Crystal  System  Theory  Remark  Bader atomic charge of the Ti atom taking part in the reaction, at the transition state [e]  Bader atomic charge of the Mo atom taking part in the reaction, at the transition state [e]  Bader atomic charge of the Cl atom taking part in the reaction, at the transition state [e]
bare TiN(100)  reaction MoCl5 → MoCl4* + Cl* at a full inhibitor layer of benzenethiol (bound by PhSH → C6H5S* + ½ H2; 2.8 per nm²), 1.78 nm² cell  r2SCAN+rVV10  the inhibitors move aside, over an unknown barrier  1.96  1.62  -0.64